DFT results

With HSE06 hybrid DFT, we obtain for TiCu2Ag2Te4 [I-42m, #121] (biaxial ε∥ = -1.5%, (001) plane) a calculated bandgap energy of 1.63 eV.
With r2SCAN meta-GGA, we obtain for Na3Fr2BrCl4 [Cm, #8] a ⟨ε∞⟩ of 2.505 and a mean long-wavelength refractive index of 1.583.